Computed values

## Sc<sub>2</sub>Ag<sub>3</sub> (I4/mmm), silver-site cadmium (next to 9 Ag and 5 Sc), on 1 of 15 sublattice sites
HSE06 results
density of states within about 0.4 eV of the Fermi level: 0.485 states/eV per atom

## RuCoNi (C2/m)
r2SCAN results
formation energy: 0.16 eV per atom

## Sc5As2Se2 (Cmce), Y substituting for Sc (next to 4 As and 2 Se), 1 in 20
r²SCAN+SOC results
remark: doubtful: it includes the strain energy of another functional's geometry
substitution energy: 0.46 eV

## Sr4FeSbO8 (Cmmm), neutral Sr vacancy (site 2 of 2), 28-atom cell
r2SCAN results
remark: not the ground state
mean outward shift of the defect site's first shell of neighbours: 0.123 Å
largest shift of a host atom: 0.250 Å

## Mg<sub>3</sub>Cd<sub>2</sub>HgTe<sub>6</sub> (Cm), neutral vacant tellurium site (site 6 of 6), cell size N<sub>atoms</sub> = 36
HSE06 results
mean outward shift of the defect site's first shell of neighbours: -0.154 Å
largest shift of a host atom: 1.330 Å

## Zr4GeC2As, (11-20) film, about 8 Å thick, with Ti for the outermost Zr
r2SCAN results
remark: doubtful
work function: 3.94 eV

## (101) FeCu<sub>2</sub>Al<sub>4</sub> surface (I4/mmm), 7.6 Å slab
HSE06 results
calculated band gap: 0.00 eV

## Sc6Zn5Sn (Cmmm), (010) surface, 21.3 Å film
LDA (VWN) results
remark: doubtful: it includes the strain energy of another functional's geometry
surface energy: 1.61 J/m²

## (110) TiRu<sub>2</sub>Ni<sub>3</sub>Al<sub>4</sub> surface (P4mm), 4.2 Å slab
PBEsol results
surface energy: 2.12 J/m²

## (100) Sc<sub>2</sub>Ni<sub>2</sub>Si surface (Immm), 3.9 Å slab
PBEsol results
density of states within about 0.2 eV of the Fermi level: 0.919 states/eV per atom

## MgAuZn<sub>2</sub> (I-4m2)
HSEsol+SOC results
density of states within about 0.2 eV of the Fermi level: 0.207 states/eV per atom
mean Fermi velocity: 11.98 10⁵ m/s

## Hf<sub>2</sub>ZrS<sub>3</sub>Se<sub>3</sub> (P31m), sheet, number of layers: 3
HSEsol+SOC results
remark: doubtful
electron affinity: 5.09 eV

## Mg<sub>2</sub>YAg (Cmcm), neutral antisite yttrium on the magnesium sublattice, cell size N<sub>atoms</sub> = 32
LDA results
density of states within about 0.4 eV of the Fermi level: 0.675 states/eV per atom

## CsRbAgAuSSe (P1)
HSE06 results
remark: doubtful: the cells may differ in a second way, such as a distortion that only some of them made, so their differences needn't come from the stated change
density: 4.479 g/cm³

## Nb<sub>3</sub>Ir (Pm-3n), iridium-site silicon, on 1 of 8 sublattice sites
PBEsol results
density of states within about 0.4 eV of the Fermi level: 0.755 states/eV per atom

## (010) Be<sub>2</sub>HgZnS<sub>4</sub> surface (Cm), 9.2 Å slab
HSE06 results
surface energy: 0.22 J/m²